| Formula | Space group | System | Theory | Result |
|---|---|---|---|---|
| Ba2Pt2Al | R-3m | (10-10) surface, 7.5 Å film | GGA-PBEsol | electron work function 2.91 eV |
| MnFe2Co2Ni7 | P-4m2 | - | GGA-PBEsol | N(E) within ~0.4 eV of EF 0.941 states/eV per atom; electron spin polarization in an energy window around EF -17.97 %; largest single-site spin moment (m_max) 2.974 Bohr magnetons |
| CaZn₃Ga | I4mm | - | HSE | N(E) within ~0.4 eV of EF 0.339 states/eV per atom |
| InScO3 | R3m | - | GGA-PBEsol | computed largest spacing between adjacent energy levels near the Fermi level 2.224 eV; computed energy separation between the highest filled and lowest empty states 2.224 eV |